Computed values

Heusler AlCo$_2$Nb; r2SCAN+DMFT at 600 K with a fixed double counting, paramagnetic, with an assumed rate for phonons; ρ$_{DMFT}$(600 K): 126 μΩ cm